Computed values

Measurements on unstrained Mo3Ir (A15, Pm-3n) find a = 4.974 Å. We ran r2SCAN meta-GGA on Mo$_3$Ir (Pm$\bar{3}$n) (uniaxial [111] strain of +2%) and found that its lattice constant a is 4.977 Å, its calculated density is 12.94 g/cm³, its ⟨d$_{NN}$⟩ is 2.558 Å, its minimum first-shell distance around Ir is 2.767 Å, its first-shell Ir bond distance (max.) is 2.798 Å and its strain averaged over the two transverse directions is -0.693 %.
We ran r2SCAN meta-GGA on Mg2GeSiN4 (I-4) and found that its lattice constant a is 4.637 Å, its c-axis lattice parameter is 8.276 Å, its calculated density is 3.832 g/cm³ and its ⟨d$_{NN}$⟩ is 1.851 Å.